DFT (LDA) predicts that the Cu-Ir compound CuIr (space group P6̄m2) has a bulk modulus K of 286 GPa.
DFT-PBEsol predicts that AlBAs₂ (space group P4̄m2) (at a pressure of 6 GPa) has a cell volume per atom of 17.1 A^3/atom.
DFT-PBEsol predicts that cubic dimagnesium silicide has a unit-cell edge length a of 6.320 angstrom, a theoretical density of 2.018 g/cm3, a mean nearest-neighbor separation of 2.737 angstrom, a minimum first-shell distance around Si of 2.737 angstrom and a longest Si–X distance (X = first-shell neighbor) of 2.737 angstrom. In the lab, Mg2Si (Fm-3m) shows a = 6.35 Å (anti-fluorite, 298 K) and a density of 2 g/cm³ (293 K, approximate value).
DFT-PBEsol gives nickel trialuminide (NiAl₃) (space group P6̄m2) a theoretical density of 4.088 g/cm3, a mean nearest-neighbor separation of 2.536 angstrom, a unit-cell edge length a of 2.809 angstrom, a lattice parameter c of 8.301 angstrom and an average distance from the Al site to its 12 nearest neighbors of 2.756 angstrom. In the lab, NiAl3 (Pnma) shows a density of 4 g/cm³.
CHGNet 0.3.0+D3(BJ) (machine-learned potential) predicts that B3 beryllium telluride (-0.5% [111] uniaxial strain) has a strain energy of 0.200 meV atom⁻¹ and a uniaxial stress (tension positive) of -0.571 GPa.
RPBE gives ordered Ge₀.₂₅Si₀.₇₅ (space group Fmm2) (+2% [100] uniaxial strain) a computed Eg of 0.21 eV.
PET-OMAD-S (machine-learned potential) predicts that ordered InP₀.₅Sb₀.₅ (space group R3m) has a stiffness matrix element C44 of 17.81 GPa, a Poisson's ratio (Voigt–Reuss–Hill average) of 0.317, a HV (empirical estimate) of 3.134 GPa, a polycrystalline longitudinal sound velocity of 3.810 km s⁻¹, a speed of sound (shear waves, polycrystal) of 1.973 km s⁻¹ and a Debye temperature derived from elastic moduli of 212.2 K.
MACE-MPA-0 (machine-learned potential) gives zirconium tantalum boride (ZrTaB₂) (space group P4/mmm) a cell volume per atom of 13.4 A^3/atom.